## W2Mo3S2Se8, sheet
GFN1-xTB (tight binding) results
computed largest spacing between adjacent energy levels near the Fermi level: 1.552 eV
computed E_LUMO − E_HOMO: 1.552 eV

## Cu7Ag3(1 0 1) surface [#123], 11.2 Å slab
vdW-DF2 results
remark: doubtful: it includes the strain energy of another functional's geometry
surface energy γ: 0.75 J m⁻²

## NiRb2Br4Cl2 [#139], cobalt replacing nickel, 1 out of 4
PBEsol results
remark: doubtful: the moment doesn't fit the electron count, so bands are partly filled on this k-mesh
density of states within about 0.4 eV of the Fermi energy: 0.462 states/eV per atom
spin polarization near the Fermi level: -16.02 %
total spin magnetic moment of the cell: 0.567 Bohr magnetons
largest single-site spin moment (m_max): 0.463 Bohr magnetons

## ordered Cd0.2Zn0.8Te [#82]
PET-OMat-S (machine-learned potential) results
remark: without LO-TO splitting
maximum zone-center phonon frequency (no LO-TO splitting): 169 cm^-1

## ZrAg4, (001) film, about 14 Å thick ({110} on the underlying cubic axes)
HSE12+SOC results
E_vac − E_F: 3.36 eV

## BeLiNaGeSe4 [#82]
r²SCAN results
remark: doubtful: the cell and its end members may not have kept one structure
energy relative to the composition-weighted average of Na2BeGeSe4 and Li2BeGeSe4 in their I-4 forms: 10.28 meV/atom

## Al2GaAs3 [#6], neutral antisite aluminum on the arsenic sublattice (site 6 of 6), 24-atom cell, chemical potentials of the pure elements
PBEsol+D3 results
remark: doubtful: it includes the strain energy of another functional's geometry
ΔE_f: 3.23 eV

## V2MgO2F8, nanosheet
r²SCAN+D3(BJ)-ATM results
ionization energy: 10.24 eV

## Sn3Ge4Si5 [#6], neutral silicon vacancy (site 4 of 5), 24-atom cell, chemical potentials of the pure elements
TPSS results
remark: doubtful: it includes the strain energy of another functional's geometry
ΔE_f: 1.34 eV

## IrMg2Ca(0 1 0) surface [#63], 10.2 Å slab
PBEsol results
E_vac − E_F: 2.64 eV

## BiAu3Ca2 [#191], titanium replacing calcium (next to 12 Au and 2 Ca), 1 out of 12
LDA results
spin polarization near the Fermi level: 4.18 %
largest single-site spin moment (m_max): 0.380 Bohr magnetons

## NbYb2AsO8 [#119]
MACE-MPA-0 (machine-learned potential) results
ΔH_f: -2.32 eV atom⁻¹

## Mn2Rb3Br7(0 0 1) surface [#139], 13.6 Å slab
r²SCAN+rVV10 results
remark: not the ground state
largest single-site spin moment (m_max): 4.596 Bohr magnetons

## RhMnTiGe(1 1 0) surface [#216], 6.3 Å slab
PBEsol results
surface energy γ: 2.14 J m⁻²

## TiZrLa2O7 [#74], neutral antisite lanthanum on the zirconium sublattice, supercell of 44 atoms
OFR2 results
computed largest spacing between adjacent energy levels near the Fermi level: 2.969 eV

## AlCo2Ru, slab model of the (110) surface, thickness ≈ 8 Å, Pt substituted for the outermost Al
HSE06 results
remark: doubtful
E_vac − E_F: 4.91 eV

## CuPt6Co5, slab model of the (010) surface, ~11 Å thick ({110} of the parent tetragonal lattice), outermost Co replaced by Ir
r²SCAN results
remark: doubtful
E_vac − E_F: 5.65 eV

## CsCl-type CoSi [#221], magnesium replacing cobalt, 1 out of 16
r²SCAN results
density of states within about 0.4 eV of the Fermi energy: 0.515 states/eV per atom
spin polarization near the Fermi level: -55.02 %
total spin magnetic moment of the cell: 12.67 Bohr magnetons
largest single-site spin moment (m_max): 0.985 Bohr magnetons

## MnRu2As [P4/mmm]
r²SCAN+rVV10 results
density of states within about 0.4 eV of the Fermi energy: 0.508 states/eV per atom
spin polarization near the Fermi level: 67.10 %
largest single-site spin moment (m_max): 3.611 Bohr magnetons

## Sn5Cu2AgAu4 [#156], neutral tin vacancy (site 4 of 5), 36-atom cell, chemical potentials of the pure elements
r²SCAN results
remark: doubtful
ΔE_f: 0.92 eV

## NbTaHfTe6 [#8]
rev-vdW-DF2 results
computed band gap: 0.00 eV

## RhMnBaP2 [#119], rhenium replacing manganese, 1 out of 5
HSE06 results
density of states within about 0.4 eV of the Fermi energy: 0.325 states/eV per atom

## Cd4Mg2S3Se3 [#10], chlorine replacing selenium (next to 2 Cd and 4 Mg), 1 out of 6
HSE06 results
computed largest spacing between adjacent energy levels near the Fermi level: 0.950 eV
computed E_LUMO − E_HOMO: 0.000 eV

## Cu2Pd5Sb(1 0 0) surface [#139], 4.0 Å slab
PBEsol results
E_vac − E_F: 4.88 eV